## bare Ru(0001), N atom (bonded to 2 C and Si, and to Ru of the surface) of intact adsorbed trimethyl(pyrrolidino)silane, coverage 0.99 per nm²
RPBE ΔSCF on r2SCAN+rVV10 geometries results
remark: not checked against measurements
core-level N 1s binding-energy shift (relative to N bonded to 2 C and Si in gaseous SiMe3(NC4H8), after adding the adsorbate-free surface's work function): 0.63 eV

## Rh(111) surface reaction step AlH3(s) + RhCl3(s) → AlH3Cl(s) + RhCl2(s), with (s) denoting an adsorbed surface species
optB88-vdW//rev-vdW-DF2 results
remark: this method puts whole depositions too far uphill
reaction energy for separately adsorbed reactants and products: -0.85 eV

## the aqueous cleavage of the B-O bond of B(OH)2-OSi(OH)3 (a cluster model of borosilicate glass) by water (helped by HF), 3 further explicit waters, etchant at 1 mol/L, associative path
ωB97M-V/SMD//B3LYP-D4 results
remark: this method missed its lab check
ΔG‡ component at 25 °C from the electronic energy in vacuum: 37.4 kJ mol⁻¹
implicit-solvent correction to the activation free energy at 25 °C: -37.5 kJ mol⁻¹
ΔZPE‡ at 25 °C: -2.7 kJ mol⁻¹
thermal correction to ΔH‡ at 25 °C (ZPE not included): -3.2 kJ mol⁻¹
activation entropy term −TΔS‡ at 25 °C: 61.9 kJ mol⁻¹

## cleavage of cyclo[CH(SiCl2)CHCHCHCH]* to C5H5* and SiCl2* over Si-terminated RhSi(011) (MnP-type cell with b < a < c)
harmonic transition-state theory on optB88-vdW//rev-vdW-DF2 results
remark: the same calculation in rev-vdW-DF2 missed its lab check on barriers
log10(kf/s⁻¹) at 200 °C: 4.0
log10(kf/s⁻¹) at 300 °C: 5.7
log10(kf/s⁻¹) at 400 °C: 7.0
log10 of the reverse rate coefficient in s⁻¹ per surface site at 300 °C, for unit coverages of the reacting species: 8.8

## a-SiO2 with a surface OH coverage of 4.1 per nm², reaction MoF6 → MoF5* + F* at a full inhibitor layer of trimethoxy(propyl)silane (bound by Si(nPr)(OMe)3 + H* → SiC5H13O2* + CH4O; 2.8 per nm²), less one molecule per cell,, 1.45 nm² of surface per supercell
r2SCAN+rVV10 results
remark: an unconfirmed saddle; one patch of a glass that a learned potential made; the slab has a lower form
transition-state Mo–O distance (reacting atoms): 2.06 Å
transition-state F–Si distance (reacting atoms): 1.94 Å
transition-state Mo–F distance (reacting atoms): 2.07 Å
transition-state O–Si distance (reacting atoms): 1.77 Å

## nickel monoaluminide in Pm-3m, vacancies created by randomly removing Ni atoms, Ni-site fraction 12%, overall site fraction 6.1/100
PBEsol results
mass density: 5.65 g cm⁻³
volumetric strain with respect to the ideal crystal with an equal number of sites (error bar of at least 0.5 percentage points): -1.2 %

## baddeleyite-type hafnium(IV) oxide, C dopant on an O site neighboring an interstitial H atom, charge 0, spin 1/2, on the O site with 3 Hf at a mean 2.08 Å, about C1 symmetry, nucleus: O with 4 Hf at 2.16 to 2.28 Å, 2.88 Å from the atom with the most spin
DD-PBE0 on HSE06 geometries results
remark: this charge is never the stable one; the sign means little, as η is near 1
¹⁷O CQ: -0.78 MHz

## C2H6 surface species on a NiSi2(111) slab with silicon termination
rev-vdW-DF2 results
C–H bond length in the adsorbate: 1.10 Å
C-C bond length of the adsorbed species: 1.53 Å

## IGZO in R3m, Ta dopant on a Zn site, under the most favourable growth conditions for the dopant, Δμ_Ta = -3.48 eV and Δμ_Zn = -0.21 eV relative to the elemental phases
r2SCAN with HSE06 band edges results
remark: an unsure finite-size correction; not checked against measurements
defect formation energy of the +3 charge state for EF at the valence band edge: -7.03 eV
formation energy with the Fermi level at midgap: -2.49 eV

## (Al, F) co-doped rutile TiO2 with 1 Al replacing Ti and 1 F replacing O in 8 formula units, configuration: lowest energy found, film: (110) pseudomorphic on IrO2, space group: Cm, axes: ideal rutile with a ≤ b, single domain, 0 K, fixed strain
PBEsol results
remark: the same calculation in r2SCAN+rVV10 missed its lab check; the cell is polar, so this may be a frozen ferroelectric's response; undoped rutile TiO2 comes out much too soft
effective dielectric constant perpendicular to the film plane over a ±1 MV/cm field range: 89.5
field-induced polarization perpendicular to the film at 1 MV/cm, for the stiffer field polarity: 7.68 μC/cm2
out-of-plane energy storage density at 1 MV/cm (stiffer polarity): 3.73 J/cm³

## CoSi2 growth on the Si-terminated CoSi2(111) surface by thermal ALD with sequential pulses of the TMEDA adduct of CoCl2 and then SiH3CH3, doses: 10 Pa for 2 s then 100 Pa for 10 s, with 5 s purges, tmeda: tetramethylethylenediamine
a mean-field microkinetic model on r2SCAN+rVV10//rev-vdW-DF2 (worse than guessing on published processes) results
remark: this model missed its lab check; growth from the precursor alone may be false; the precursor already loosens a ligand as it lands; the model has no sink for the precursor's carbon, so any that stays limits growth; some by-products' volatility is assumed; saturation is unsure, as dense layers rebuild the surface; no growth of CoSi2, with solid C favoured; that may be false, as this functional puts deposition too far uphill; not yet steady
net Co gain per ALD cycle at a substrate temperature of 200 °C: 0.0050 atoms/nm²
net Si gain per ALD cycle at a substrate temperature of 200 °C: 0.011 atoms/nm²

## aqueous oxidation of the Si-Si bond of Si(OSiH3)3-SiH3 (a cluster model of silicon under its native oxide) by HO2⁻, 3 additional explicit water molecules, 1 M etchant, stepwise oxidation
ωB97M-V/SMD//B3LYP-D4 results
remark: this method missed its lab check; no saddle was found, so a constrained structure stands in for it
G_rel of the 1st TS (forming Si–O bond, 25 °C, zero at separated reactants): 36.4 kJ mol⁻¹